DFT results

- Pt2CuAl (space group P4/mmm), Ge substituting for Pt, 1 in 16: r2SCAN meta-GGA DOS within ~0.4 eV of E_F 0.269 states/eV per atom
- NiGa5 (space group I4/mcm), copper atom occupying a nickel lattice site, sublattice concentration 1/4: r²SCAN+rVV10 energy of substitution 1.02 eV
- CoSe (space group R-3m), 2D sheet, 1-layer: HSE06 hybrid DFT calculated energy band gap 0.00 eV
- Co2AgCu2 (space group P3m1): MACE-MPA-0 (machine-learned potential) heat of formation 0.17 eV/atom
- NiTeS, 2D sheet: r²SCAN+rVV10 (remark: doubtful) workfunction 4.51 eV
- Tl2Pd3Se4(110) surface (space group Fmmm), 10.8-Å-thick slab: r2SCAN meta-GGA surface energy 0.64 J m-2
- rock-salt CrN (space group Fm-3m), Pd substituting for Cr, 1 in 16: MS1 (remark: not the ground state) DOS within ~0.4 eV of E_F 0.456 states/eV per atom, spin polarization near the Fermi level 59.90 %, maximum site-projected spin moment 2.748 Bohr magnetons
- VPd5(010) surface (space group Cmmm), 11.4-Å-thick slab: HSE06 hybrid DFT calculated energy band gap 0.00 eV
- CoC4N2H8O4 (space group C2/m), neutral interstitial hydrogen, 38-atom simulation cell: HSE06+D3(BJ) calculated gap between the highest occupied and lowest unoccupied levels 0.526 eV, total spin magnetic moment of the cell 5 Bohr magnetons, maximum site-projected spin moment 2.686 Bohr magnetons
- Ru7SSi8 (space group P1), middle dopant pair: HSE06 hybrid DFT (remark: doubtful: it includes the strain energy of another functional's geometry) pair interaction energy (negative = attractive) -1.236 eV
- ordered PtSe1.5Te0.5 (space group P3m1), neutral platinum antisite on the tellurium site (site 2 of 2), 36-atom simulation cell: r²SCAN+D3(BJ) (remark: doubtful: the average over energy may be far from the value at the Fermi level itself, and can even change the other way) DOS within ~0.4 eV of E_F 0.241 states/eV per atom
- Nb4Mo3Rh (space group Pmmm), scandium atom occupying a niobium lattice site (next to 4 Mo and 4 Rh), sublattice concentration 1/16: rev-vdW-DF2 DOS within ~0.4 eV of E_F 0.678 states/eV per atom
- CaIn2O4 (space group Cmcm), nitrogen atom occupying an oxygen lattice site (next to 2 Ca and 3 In), sublattice concentration 1/16: DFT (PBEsol) total spin magnetic moment of the cell 1 Bohr magnetons, maximum site-projected spin moment 0.588 Bohr magnetons
- Ga4AlSb5 (space group I-4): DFT (PBEsol) transverse sound velocity v_t of the polycrystalline aggregate 2.415 km s⁻¹, elastic-constant Debye temperature T_D 261.0 K
- La2Y2Zn3Ga (space group R3m): WC DOS within ~0.4 eV of E_F 0.928 states/eV per atom
- MnAsSe4 (space group C2/m), 2D sheet, 2 ML: rVV10 cleavage energy 0.47 J m-2